Computed values

the gas-phase reaction [In(SH)3]2 → 2 In(SH)3
functional: ωB97M-V//PBE0-D3(BJ)
remark: not checked against measurements
dissociation enthalpy at 298 K: 114.6 kJ/mol
Gibbs energy of reaction at 298 K and 1 bar: 65 kJ/mol
Gibbs energy of reaction at 500 K and 1 bar: 28 kJ/mol
Gibbs energy of reaction at 700 K and 1 bar: -9 kJ/mol

low-density amorphous structure of InGaZnO4 at 4.75 grams per cubic centimetre, O atom (bonded to 2 Ga and 1 Zn; 3.38 Å from the defect) at an O vacancy (charge 0; the missing O was bonded to 3 In; nearest metals In at 1.8 Å, In at 1.9 Å, In at 2.3 Å, Ga at 3.2 Å and Zn at 3.6 Å)
functional: r²SCAN
remark: not checked against measurements; a learned potential made the glass; with the core hole its sign may differ
initial-state O 1s binding-energy shift (relative to its element's mean in the defect-free film): 0.27 eV
initial-state O 1s binding-energy shift (relative to the same atom without the defect): 0.04 eV

the aqueous cleavage of the In-O bond of In(OH)2(H2O)-OIn(OH)2(H2O) (a cluster model of In2O3) by water, 3 further explicit waters, in pure water, hydrolysis
functional: ωB97M-V/C-PCM//B3LYP-D4
remark: this method missed its lab check; the metal has fewer neighbors than in many solids, so may react far more easily than its film; the metal may hold too few waters; ωB97M-V's barriers on metals are below measured ones; forms with a further bridge, which can be much lower, were left out
Gibbs energy barrier at 25 °C (largest rise from the reactants or any minimum reached first): 46.9 kJ/mol
log10 of the Eyring rate per bond in s⁻¹ (25 °C, in pure water): 4.6

mono-F-terminated Si(111), one F per top-layer Si, etch step (*Si)3SiF + H2O(g) + H2O(g) → (*Si)3Si(OH) + HF(g) + H2O(g) (H2O replacing F, with a second H2O as the proton's relay), lateral cell area of 1.15 nm²
functional: RPBE//r2SCAN+rVV10
remark: not checked against measurements
co-adsorption energy of both molecules before reaction (negative if bound): 0.18 eV
reaction energy (from the separated reactants to the separated products): 0.33 eV
reaction energy (from the separated reactants to the adsorbed products, before desorption): 0.30 eV
desorption energy of both gaseous products: 0.03 eV